| Compound | Theory | Hirshfeld charge q_Ir in reactant 1 [e] | C–I interatomic distance for the bond undergoing reaction in the second reactant [Å] | MBO of the reacting C–I bond in reactant 2 | Hirshfeld atomic charge of C at the reaction center in reactant 2 [e] |
|---|---|---|---|---|---|
| gas-phase oxidative-addition pathway from Ir(CH₂CHCH₂)(CO)₂ + CH₃CH₂I to Ir(CH₂CHCH₂)(C₂H₅)I(CO)₂ | ωB97X-D3(BJ) | 0.00 | 2.13 | 1.03 | -0.08 |